Computed values

Formula	Space group	Case	Method	Remark	Screening contribution to the Al 2p binding-energy shift with respect to the pristine crystal [eV]
wurtzite AlN	P63mc	C on N's site next to Y on Al's site, charge +3, atom: Al with 4 N at 1.81 to 2.28 Å and 1 C at 1.99 Å, 2.0 Å from the defect	r2SCAN ΔSCF	such values missed their lab check, which had only other elements	-0.15